DFT results

compound	symmetry	system	functional	remark	substitutional energy [eV]
tetragonal Hf3Pd5	P4/mmm	Zn_Pd center (site 2 of 3), substitution level 1/20	MS0	doubtful: it includes the strain energy of another functional's geometry	0.70
rhombohedral Cs3SbTe3	R3m	Zn_Sb center, substitution level 1/4	HSE06 hybrid DFT	-	0.64